Simulation summary

According to r2SCAN0, Cs2SrPb2Se4 (C2/m) has a calculated smallest direct gap of 2.551 eV.

According to r²SCAN, LiZrNO (Pmmn) has an atomic volume of 11 A^3/atom.

At the r²SCAN level, HfZr3Zn2 (P4mm) (on the lattice of HfZr3Au2) shows an average nearest-neighbour interatomic distance of 2.954 Å and an average distance from the Zn site to its 12 nearest neighbors of 3.066 Å.

According to GGA-PBEsol, AgAu2AsS4 (I-42m) has an atomic volume of 22 A^3/atom.